Simulation summary

Compound	Symmetry	System	Functional	Average DOS within approximately ±0.4 eV of the Fermi level [states/eV per atom]
TaIr<sub>5</sub>	No. 65	-	PBEsol	0.657
PtAuIn<sub>3</sub>	No. 10	1:1 superlattice	LAK	0.277